At the r2SCAN+rVV10+SOC level, Mo3S4Te4V [Pm, no. 6] (remark: doubtful: it includes the strain energy of another functional's geometry) shows an energy of mixing from VMo3Te8 and VMo3S8 in the Pm structure of -17.31 meV/atom.